Calculated properties

| formula | system | functional | remark | result |
|---|---|---|---|---|
| clean TiN (100) facet | reaction Ru(PhEt)(Et-chd) → Ru(PhEt)* + Et-chd* (Ru(PhEt)(Et-chd) = (1-ethyl-1,4-cyclohexadiene)(ethylbenzene)ruthenium) at a full inhibitor layer of butanethiol (bound by BuSH → C4H9S* + ½ H2; 5.6 per nm²), surface cell area 1.78 nm², p = 10 Pa | transition-state theory on rev-vdW-DF2//r2SCAN+rVV10 | not checked against measurements; from a constrained structure, not a true saddle; its electronic state is in doubt; the inhibitors move aside, over an unknown barrier; the reference layer relaxed to a lower form; with estimated vibrations | common logarithm of the forward reaction rate coefficient (per second, from the adsorbed state) at 250 °C -71.3 |
| a-Ta2O5 with a surface OH coverage of 4.7 per nm² | reaction O-[C5H13O2Si]* + MoO2Cl2 → O-MoOCl2(O[C5H13O2Si])* at a full inhibitor layer of trimethoxy(propyl)silane (bound by Si(nPr)(OMe)3 + H* → SiC5H13O2* + CH4O; 1.6 per nm²), surface cell area 1.27 nm², p = 10 Pa | transition-state theory on HSE06-D3(BJ)//r2SCAN+rVV10 | not checked against measurements; one patch of a glass that a learned potential made; the slab has a lower form; with estimated vibrations | common logarithm of the forward reaction rate coefficient (per second, from the adsorbed state) at 400 °C 1.7 |
| clean Ru(0001) | reaction HfCp(NMe2)3 → Hf(C5H5)(NMe2)2* + NMe2* (HfCp(NMe2)3 = (cyclopentadienyl)tris(dimethylamido)hafnium) at a full inhibitor layer of butylphosphonic acid (bound by BuPO3H2 → PC4H10O3* + ½ H2; 5.7 per nm²), surface cell area 1.57 nm², p = 10 Pa | transition-state theory on optB88-vdW//r2SCAN+rVV10 | not checked against measurements; a surface atom is drawn up, over an unknown barrier; from a constrained structure, not a true saddle; the reference layer relaxed to a lower form; the top may be a constrained point on the way into the layer; with estimated vibrations | common logarithm of the forward reaction rate coefficient (per second, from the adsorbed state) at 250 °C -52.5 |
| a-SiO2 with a surface OH coverage of 4.1 per nm² | reaction Mo(cht)(CO)3 → Mo(cht)(CO)2* + CO (Mo(cht)(CO)3 = tricarbonyl(cycloheptatriene)molybdenum) at a full inhibitor layer of trimethoxy(propyl)silane (bound by Si(nPr)(OMe)3 + H* → SiC5H13O2* + CH4O; 2.8 per nm²), surface cell area 1.45 nm², p = 10 Pa | transition-state theory on HSE06-D3(BJ)//r2SCAN+rVV10 | not checked against measurements; a structure isn't fully relaxed; from a constrained structure, not a true saddle; one patch of a glass that a learned potential made; the slab has a lower form; with estimated vibrations | common logarithm of the forward reaction rate coefficient (per second, from the adsorbed state) at 250 °C -34.9 |
| silicon (100) surface, 2×1 dimer reconstruction, with one hydrogen atom on each dimer atom | reaction RuCpEt(CO)2 → Ru(C5H5)Et(CO)* + CO (RuCpEt(CO)2 = dicarbonyl(cyclopentadienyl)(ethyl)ruthenium), surface cell area 1.18 nm², p = 10 Pa | transition-state theory on rev-vdW-DF2//r2SCAN+rVV10 | this method missed its lab check on sticking probabilities; a lower path may exist; with estimated vibrations | common logarithm of the forward reaction rate coefficient (per second, from the adsorbed state) at 250 °C -7.9 |
| clean Mo(110) | reaction [C4H9S]* + Ru(tmm)(CO)3 → [C4H9S]Ru(tmm)(CO)2* + CO (Ru(tmm)(CO)3 = tricarbonyl(trimethylenemethane)ruthenium) at a full inhibitor layer of butanethiol (bound by BuSH → C4H9S* + ½ H2; 5.9 per nm²), less one molecule per cell,, surface cell area 1.54 nm², p = 10 Pa | transition-state theory on rev-vdW-DF2//r2SCAN+rVV10 | not checked against measurements; from a constrained structure, not a true saddle; the top may be a constrained point on the way into the layer; with estimated vibrations | common logarithm of the forward reaction rate coefficient (per second, from the adsorbed state) at 250 °C -5.9 |
| amorphous Si3N4 surface with 4.3 NH2 nm⁻² and 4.3 NH nm⁻² | reaction N-H* + Mo(PhEt)2 → N-Mo(PhEt)(PhEt·H)* (Mo(PhEt)2 = bis(ethylbenzene)molybdenum), surface cell area 1.16 nm², p = 10 Pa | transition-state theory on ωB97M-V//r2SCAN+rVV10 | r2SCAN+rVV10 missed its lab check on sticking probabilities; a lower path may exist; crowded by its periodic images; its edge-sharing tetrahedra may be unusually reactive; one patch of a glass that a learned potential made; the slab has a lower form; with estimated vibrations | common logarithm of the forward reaction rate coefficient (per second, from the adsorbed state) at 250 °C -11.1 |
| a-InGaZnO4 with a surface OH coverage of 6.9 per nm² | reaction O-H* + Hf(NMe2)4 → O-Hf(NMe2)3* + HNMe2 (Hf(NMe2)4 = tetrakis(dimethylamido)hafnium) at a full inhibitor layer of aniline (bound by aniline + OH* → C6H6N* + H2O; 4.3 per nm²), surface cell area 1.16 nm², p = 10 Pa | transition-state theory on rev-vdW-DF2//r2SCAN+rVV10 | not checked against measurements; a higher saddle may lie on the way; may be too low, as electrons probably enter the slab's coarsely sampled conduction band; one patch of a glass that a learned potential made; the slab has a lower form; with estimated vibrations | common logarithm of the forward reaction rate coefficient (per second, from the adsorbed state) at 250 °C -26.3 |
| clean Pt(111) | reaction MoO2Cl2 → MoO2Cl* + Cl* at a full inhibitor layer of butanethiol (bound by BuSH → C4H9S* + ½ H2; 5.4 per nm²), surface cell area 1.67 nm², p = 10 Pa | transition-state theory on rev-vdW-DF2//r2SCAN+rVV10 | not checked against measurements; from a constrained structure, not a true saddle; the top may be a constrained point on the way into the layer; with estimated vibrations | common logarithm of the forward reaction rate coefficient (per second, from the adsorbed state) at 400 °C -0.5 |
| a-WO3 with 4.1 OH/nm² (W native oxide model) | reaction [C5H13O2Si]* + Ru(tmm)(CO)3 → [C5H13O2Si]Ru(tmm)(CO)2* + CO (Ru(tmm)(CO)3 = tricarbonyl(trimethylenemethane)ruthenium) at a full inhibitor layer of trimethoxy(propyl)silane (bound by Si(nPr)(OMe)3 + H* → SiC5H13O2* + CH4O; 2.0 per nm²), surface cell area 1.46 nm², p = 10 Pa | transition-state theory on optB88-vdW//r2SCAN+rVV10 | not checked against measurements; an unconfirmed saddle; one patch of a glass that a learned potential made; with estimated vibrations | common logarithm of the forward reaction rate coefficient (per second, from the adsorbed state) at 250 °C -5.0 |
| a-TiO2 with a surface OH coverage of 4.1 per nm² | reaction O-H* + Ru(C6H6)(chd) → O-Ru(chd)(C6H6·H)* (Ru(C6H6)(chd) = (benzene)(1,3-cyclohexadiene)ruthenium), surface cell area 1.46 nm², p = 10 Pa | transition-state theory on rev-vdW-DF2//r2SCAN+rVV10 | this method missed its lab check on sticking probabilities; a lower path may exist; one patch of a glass that a learned potential made; with estimated vibrations | common logarithm of the forward reaction rate coefficient (per second, from the adsorbed state) at 250 °C -0.1 |
| amorphous MoO3 with 4.1 OH/nm² (model of the native oxide on Mo) | reaction O-H* + MoO2Cl2 → O-MoOCl2(OH)*, surface cell area 1.46 nm², p = 10 Pa | transition-state theory on ωB97M-V//r2SCAN+rVV10 | r2SCAN+rVV10 missed its lab check on sticking probabilities; an approximate top, which may be no true saddle; one patch of a glass that a learned potential made; with estimated vibrations | common logarithm of the forward reaction rate coefficient (per second, from the adsorbed state) at 250 °C 6.3 |
| bare W(110) | reaction AlMe3 → C3H8Al* + H* (by C-H scission; AlMe3 = trimethylaluminium) at a full inhibitor layer of acetic acid (bound by AcOH → C2H3O2* + ½ H2; 7.4 per nm²), 1.48 nm² cell, gas at 10 Pa | transition-state theory on rev-vdW-DF2//r2SCAN+rVV10 | not checked against measurements; the inhibitors move aside, over an unknown barrier; with estimated vibrations | common logarithm of the forward reaction rate coefficient (per second, from the adsorbed state) at 250 °C -22.9 |
| amorphous Al2O3 with 7.2 OH per nm² | reaction HfCp2Cl2 → Hf(C5H5)2Cl* + Cl* (HfCp2Cl2 = dichlorobis(cyclopentadienyl)hafnium), 1.11 nm² cell, gas at 10 Pa | transition-state theory on ωB97M-V//r2SCAN+rVV10 | r2SCAN+rVV10 missed its lab check on sticking probabilities; one patch of a glass that a learned potential made; the slab has a lower form | common logarithm of the forward reaction rate coefficient (per second, from the adsorbed state) at 250 °C 10.1 |
| Cu native-oxide surrogate, Cu2O(100) with 5.6 bridging OH per square nanometer | reaction [C6H6N]* + Hf(NMe2)4 → NMe2* + [C6H6N]Hf(NMe2)3 (Hf(NMe2)4 = tetrakis(dimethylamido)hafnium) at a full inhibitor layer of aniline (bound by aniline + OH* → C6H6N* + H2O; 4.2 per nm²), less one molecule per cell,, surface cell area 1.43 nm², p = 10 Pa | transition-state theory on optB88-vdW//r2SCAN+rVV10 | not checked against measurements; a higher saddle may lie on the way; an unconfirmed saddle; with estimated vibrations | common logarithm of the forward reaction rate coefficient (per second, from the adsorbed state) at 250 °C -15.6 |
| a-HfO2 with a surface OH coverage of 6.7 per nm² | reaction SiMe2(NMe2)2 → SiMe2(NMe2)* + NMe2* (SiMe2(NMe2)2 = bis(dimethylamino)dimethylsilane), surface cell area 1.19 nm², p = 10 Pa | transition-state theory on ωB97M-V//r2SCAN+rVV10 | r2SCAN+rVV10 missed its lab check on sticking probabilities; one patch of a glass that a learned potential made; with estimated vibrations | common logarithm of the forward reaction rate coefficient (per second, from the adsorbed state) at 250 °C -3.3 |